Calculated properties

scalar-relativistic r²SCAN predicts that an isolated neutral Zr–Ru atom pair (lowest electronic state found, the interaction energy over the bare nuclei's repulsion) (remark: not checked against measurements) has a screening function (0.7 Å apart) of 0.0237, a screening function (0.8 Å apart) of 0.0162 and a screening function (0.9 Å apart) of 0.0108. rev-vdW-DF2//r²SCAN+rVV10 gives the reaction SiH4(g) → SiH3* + H* (dissociative adsorption; SiH3 goes to the Ge atom and H to the Si atom) at the two atoms of one dimer (bare Si and bare Ge) on clean Si(001) 2×1 (2.36 nm² cell) (remark: r2SCAN+rVV10 missed its lab check on barriers) an activation barrier (from the adsorbed state) of 0.46 eV, a transition-state energy (relative to the separated reactants) of 0.03 eV, a reverse barrier of 1.70 eV and an overall barrier (largest rise from any state to a later one) of 0.46 eV. r²SCAN+rVV10 gives the reaction Hf(NEtMe)4 → C12H31HfN4* + H* (by C-H scission; Hf(NEtMe)4 = tetrakis(ethylmethylamido)hafnium) at a full inhibitor layer of 3-hexyne (bound by hexyne → C6H9* + ½ H2; 3.2 per nm²), less one molecule per cell, on clean Ru(0001) surface (1.57 nm² cell) (remark: an unconfirmed saddle) a Bader charge of the reacting Ru atom at the transition state of 0.03 e, a Bader charge of the reacting C atom at the transition state of 0.62 e and a Bader charge of the reacting H atom at the transition state of -0.21 e. DFT-r2SCAN predicts that the Σ67 (337)[1-10] symmetric tilt grain boundary in fcc Au (remark: this method missed its lab check; a lower structure may exist; may depend on the cell's size) has a grain boundary energy of 0.268 J/m² and an excess volume per area of 0.21 Å. DFT-HSE06 gives a Ga vacancy (V_{Ga}) in cubic GaAs (net spin 3 μB at charge 0 and 2 μB at charge -1) (remark: the spin is unsure; such energies were too low in their lab check) a vertical emission energy if radiative (electron capture at charge 0) of 0.86 eV, a vertical photoionization energy (electron release from charge -1) of 1.33 eV and a vertical photoionization energy (hole release from charge 0) of 0.48 eV. PBEsol ΔSCF on r²SCAN geometries gives H at an interstitial site complexed with substitutional O on the C site (H_{i}–O_{C}) in 4H-SiC (4H polytype, charge +1, on the C site with 4 Si at 1.88 to 1.90 Å, atom: Si with 1 H at 1.77 Å, 3 C at 1.87 to 1.88 Å and 1 O at 1.97 Å, 1.8 Å from the defect) (remark: such values missed their lab check; the frozen core may make Si's shifts 10 to 20% too large) a core-level Si 2p binding-energy shift (relative to the same site in the perfect crystal) of 1.27 eV and a core-level Si 2p binding-energy shift (relative to the mean over Si's sites in the perfect crystal) of 1.25 eV. r²SCAN-D4//ωB97X-D3(BJ) predicts that O atom loss from gaseous SiOFBr to form SiFBr (remark: not checked against measurements) has a bond dissociation energy at 0 K of 5.56 eV. ωB97M-V//ωB97X-D3(BJ) predicts that gaseous HfO(OH) (name: hydroxooxohafnium) (remark: not checked against measurements) has a vertical ionization energy of 7.36 eV, an adiabatic ionization energy of 7.22 eV, a vertical electron affinity of 1.56 eV, an adiabatic electron affinity of 1.60 eV and an anion vertical detachment energy of 1.69 eV. r²SCAN on HSE06 geometries predicts that a Zr vacancy (V_{Zr}) in baddeleyite (ZrO2) (charge -1, spin 1/2, about C1 symmetry, nucleus: Zr with 7 O at 2.03 to 2.29 Å, 3.13 Å from the atom with the most spin) (remark: the state is in doubt; the isotropic part is numerically unsure by about 3 MHz; the isotropic part lacks core polarization; in a test radical the isotropic part was over 25% off the all-electron value) has an isotropic ⁹¹Zr hyperfine coupling a of 4.27 MHz. scalar-relativistic MP2 gives an isolated neutral Ca–V atom pair (lowest electronic state found, classical scattering by the repulsive part of the potential, by centre-of-mass energy) (remark: not checked against measurements; less sure, as one determinant describes the pair poorly; far from CCSD(T), as second order isn't enough) a momentum-transfer cross section (at 100 eV) of 3.21 Å², a momentum-transfer cross section (at 300 eV) of 1.87 Å², a momentum-transfer cross section (at 1000 eV) of 0.966 Å² and a momentum-transfer cross section (at 3000 eV) of 0.451 Å². DFT-HSE06 gives a N vacancy complexed with substitutional F on the O site (V_{N}–F_{O}) in Si2N2O (Cmc21, orthorhombic) (charge -1, spin 1/2, about C1 symmetry, nucleus: Si with 3 N at 1.75 to 1.77 Å and 1 Si at 2.51 Å, 2.51 Å from the atom with the most spin) (remark: the isotropic part lacks core polarization) a principal ²⁹Si hyperfine value (smallest in size) of -500 MHz, a principal ²⁹Si hyperfine value (middle in size) of -501 MHz and a principal ²⁹Si hyperfine value (largest in size) of -567 MHz. scalar-relativistic r²SCAN gives an isolated neutral Si–Y atom pair (lowest electronic state found, spin-unrestricted) a net number of unpaired spins (0.5 Å apart) of 3, a net number of unpaired spins (0.6 Å apart) of 1, a net number of unpaired spins (0.7 Å apart) of 1, a net number of unpaired spins (0.8 Å apart) of 3, a net number of unpaired spins (0.9 Å apart) of 3 and a net number of unpaired spins (1 Å apart) of 1. DFT-r2SCAN predicts that an In atom (neighbours O at 2.05, 2.09, 2.16 and 2.21 Å; nearest metal Ga at 3.13 Å; 2.09 Å from the defect) at an O vacancy (charge +1; the missing O was bonded to 1 In, 1 Ga and 1 Zn; nearest metals Ga at 1.9 Å, In at 2.1 Å, Zn at 2.7 Å, Zn at 2.8 Å and Zn at 3.4 Å) in a-InGaZnO4 (low density, 5.53 g/cc) (remark: a learned potential made the glass; it may ionize in a larger cell; this form is never the stable one in HSE06) has a net s spin on the atom (in its PAW sphere) of 0.031 electrons, a net p spin on the atom (in its PAW sphere) of 0.021 electrons and a net d spin on the atom (in its PAW sphere) of 0.008 electrons. r²SCAN-D4//PBE0-D3(BJ) gives the gas-phase reaction Ru(PhEt)(cod) → Ru(PhEt) + cod (PhEt: ethylbenzene, cod: 1,5-cyclooctadiene) (remark: not checked against measurements) a bond dissociation enthalpy at 298 K of 379.4 kJ/mol. DFT-PBEsol gives the step along [-111] on the (211) surface of Mo (Im-3m) (unreconstructed, one layer high, from the vicinal (523) surface with terraces 11.1 Å wide) (remark: the same calculation in r2SCAN+rVV10 missed its lab check) a step formation energy per period of 181 meV and a step formation energy per length of 67.0 meV/Å. HISS gives a Si dangling bond (backed by three C) near the interface of nitrided SiO2 on the polar faces of 4H-SiC (0.7 Å into the 4H-SiC from interface 1, the Si face, (0001), of 4H-SiC against nitrided SiO2, total charge 0, reaction: Si• + H2 → Si-H + H) (remark: one path at one site in one model; the end is hardly a minimum; the same calculation in HSE06 missed its lab check) a reverse barrier of 0.05 eV and a reaction energy (final less initial state) of 0.54 eV. ωB97M-V/SMD//B3LYP-D4 with no outer waters gives [Mg(C2H4NO2)(H2O)4]+ in aqueous media (octahedral, singlet, ligand bound by 1 amine N and 1 carboxyl O; ligand, in any protonation state: glycinate) a HOMO energy of -9.960 eV, a LUMO energy (may be a diffuse state) of 0.453 eV, a continuum solvation energy of -435.7 kJ/mol and a dipole moment (about the center of mass) of 21.77 D. HISS predicts that F on O's site in amorphous Ga-Zn oxide (Ga:Zn = 1:1) (at an O site originally bonded to Ga at 1.83 Å, Ga at 1.84 Å, Zn at 1.98 Å) (remark: a learned potential made the glass; not checked against measurements; one site in one model) has a reaction energy of filling the O vacancy (negative if favourable) (from ½F2, charge 0 when empty and +1 when filled, Fermi level at the conduction band minimum) of -3.55 eV and a reaction energy of filling the O vacancy (negative if favourable) (from ½F2, charge +2 when empty and +1 when filled, Fermi level at the conduction band minimum) of -6.33 eV. DFT-PBEsol gives a 4-atom Mn cluster on graphene (unreacted with the surface) (remark: the same calculation in r2SCAN+rVV10 missed its lab check) an energy of the heaped or upright form less the flat-lying form of -1.00 eV. r²SCAN+rVV10 gives the reaction HfCp(NMe2)3 → Hf(C5H5)(NMe2)2* + NMe2* (HfCp(NMe2)3 = (cyclopentadienyl)tris(dimethylamido)hafnium) at a full inhibitor layer of methanesulfonic acid (bound by MeSO3H → CH3SO3* + ½ H2; 5.4 per nm²) on bare Cu(111) (1.48 nm² cell) (remark: not checked against measurements; a lower path may exist; a surface atom is drawn up, over an unknown barrier; an inhibitor lifts off the surface, over an unknown barrier; an unconfirmed saddle; includes a rearrangement of the surface; the inhibitors move aside, over an unknown barrier; the reference layer relaxed to a lower form) a transition-state energy (relative to the separated reactants) of 1.00 eV, an activation barrier (from the adsorbed state) of 1.74 eV and a shift of the transition-state energy by the inhibitor (inhibited less uninhibited surface, each at its best site) of 1.77 eV. PBE0-D3(BJ) on r²SCAN+rVV10 geometries predicts that one NH3 molecule in sp²-bonded amorphous BN (at one cell's lowest site, centred 2.02 Å from the nearest atom of the undisturbed glass, closest contact N to B 1.62 Å) (remark: not checked against measurements; the glass is a bond-switching model; for the intact gas, which may also react with the glass) has a solution energy (from the free gas, negative if bound) of -1.57 eV. transition-state theory on CCSD(T)//PBE0-D3(BJ) predicts that the gas-phase reaction MoBr4 + NH3 → MoBr3(NH2) + HBr (remark: not checked against measurements; the barrier from the reactants' complex may be much higher) has a log10 of the rate per molecule in s⁻¹ under 100 Pa of the co-reactant (200 °C) of -3.8, a log10 of the rate per molecule in s⁻¹ under 100 Pa of the co-reactant (300 °C) of -2.5 and a log10 of the rate per molecule in s⁻¹ under 100 Pa of the co-reactant (400 °C) of -1.5. HSE06 on r²SCAN geometries predicts that a Zn atom (neighbours O at 1.95, 1.97, 1.97 and 2.06 Å; H at 1.91 Å; nearest metal Zn at 2.89 Å; 1.91 Å from the defect) at interstitial H (charge 0; as H on metal; nearest metals Zn at 1.8 Å, Zn at 1.9 Å, In at 2.1 Å, Zn at 2.1 Å and In at 3.2 Å) in non-crystalline In–Ga–Zn oxide with [In]:[Ga]:[Zn] = 5:1:6 (remark: a learned potential made the glass; the structure isn't a minimum in HSE06; this form is never the stable one in HSE06) has a net s spin on the atom (in its PAW sphere) of -0.006 electrons, a net p spin on the atom (in its PAW sphere) of -0.005 electrons and a net d spin on the atom (in its PAW sphere) of 0.026 electrons. HSE06 on r²SCAN geometries gives a Ga atom (with a share of the trapped electrons; neighbours O at 1.90, 1.92 and 1.95 Å; nearest metal Ga at 2.51 Å; 1.22 Å from the defect) at an O vacancy (charge 0; the missing O was bonded to 3 Ga; nearest metals Ga at 1.2 Å, Ga at 1.9 Å, Ga at 2.5 Å, Ga at 3.3 Å and Ga at 3.4 Å) in am-Ga2O3 (remark: such values missed their lab check; a learned potential made the glass; includes a lasting rearrangement of the glass) a quadrupole coupling C_Q of ⁷¹Ga of -20.2 MHz and a field-gradient asymmetry η of 0.68. DFT-HSE06 gives an N vacancy near the Si3N4/polar-GaN interfaces (1.5 Å into the amorphous Si3N4 from interface 1, the Ga face, (0001), of GaN against Si3N4, at a site bonded to 1 Ga + 2 Si) (remark: one site in one model; the defect moves or rebonds away from this site) a net spin moment (charge state -1) of 0.00 μB and a shortest distance across the vacancy, Si-Si (charge state -1) of 2.42 Å. RPBE//r²SCAN+rVV10 gives AlN(10-10), with one F on each top Al and one H on each top N, after adsorbing 8.6 HF per nm² (0.93 nm² cell) (remark: a rebuilt layer, which a real surface needn't reach) a shift of the vacuum level from the unmodified surface (against the potential deep in the slab) of -1.07 eV. a collision-limit estimate on ωB97M(2)//PBE0-D3(BJ) gives the gas-phase reaction Hf(OMe)4(thf) → Hf(OMe)4 + THF (thf: tetrahydrofuran) (remark: not checked against measurements) a log10 of an upper bound on the high-pressure rate constant in s⁻¹ (200 °C) of 12.2. scalar-relativistic r²SCAN gives an isolated pair of neutral Tc and Ir atoms (lowest electronic state found, the interaction energy over the bare nuclei's repulsion) (remark: not checked against measurements) a screening function (0.35 Å apart) of 0.0807, a screening function (0.4 Å apart) of 0.0633, a screening function (0.45 Å apart) of 0.0495, a screening function (0.5 Å apart) of 0.0389, a screening function (0.6 Å apart) of 0.0252 and a screening function (0.7 Å apart) of 0.0169. HSE06 on r²SCAN geometries predicts that an O atom (bonded to 4 In; 3.29 Å from the defect) at interstitial H (charge +1; as a hydroxyl; nearest metals In at 2.5 Å, In at 2.6 Å, In at 2.8 Å, In at 2.9 Å and In at 2.9 Å) in amorphous oxide of In and Ga in the atomic ratio 3:1 (remark: such values missed their lab check; a learned potential made the glass) has a quadrupole coupling C_Q of ¹⁷O of 3.42 MHz. ωB97X-D3(BJ) predicts that gaseous SiH3(nBu)⁺ (doublet, cation of: butylsilane) has a zero-point energy of 3.961 eV. HSE06 on r²SCAN geometries gives an O atom (bonded to 4 In; to 3 In without the defect; 3.41 Å from the defect) at interstitial H (charge +1; as a hydroxyl; nearest metals In at 2.6 Å, In at 2.8 Å, In at 2.9 Å, In at 3.2 Å and In at 3.3 Å) in am-In2O3 (remark: such values missed their lab check; a learned potential made the glass; the sign means little, as η is near 1) a quadrupole coupling C_Q of ¹⁷O of 3.13 MHz. DFT-r2SCAN predicts that a Ga atom (bonded to 4 O; 3.65 Å from the defect) at interstitial H (charge -1; as a hydroxyl; nearest metals Ga at 2.4 Å, Zn at 2.5 Å, Zn at 2.5 Å, Zn at 2.7 Å and Ga at 2.7 Å) in non-crystalline In–Ga–Zn oxide with [In]:[Ga]:[Zn] = 1:3:2 (remark: such values missed their lab check; a learned potential made the glass; metals trap two of the electrons, and in HSE06 such forms are almost never as stable as charge +1; includes a lasting rearrangement of the glass) has a quadrupole coupling C_Q of ⁷¹Ga of 12.9 MHz and a field-gradient asymmetry η of 0.74.